## [In(C4H5O6)(H2O)5]²⁺ complex in water, octahedral, singlet, ligand bound by 1 carboxyl O, protonated at alcohol O ×2 and carboxyl O; ligand, in any protonation state: L-tartrate
ωB97M-V/SMD//B3LYP-D4 with no outer waters results
Wiberg bond order from In to the ligand's carboxyl O: 0.39
lowest Wiberg bond order from In to water: 0.31
highest Wiberg bond order from In to water: 0.33